PBE gives monoclinic Ni4GeSi3 (Pm) a shortest distance from Si to its first shell of neighbours of 2.280 Å and a longest distance from Si to its first shell of neighbours of 2.753 Å.
revTPSS gives rhombohedral Al2PSb (R3m) (remark: without LO-TO splitting) a highest zone-center phonon frequency of 413 cm⁻¹.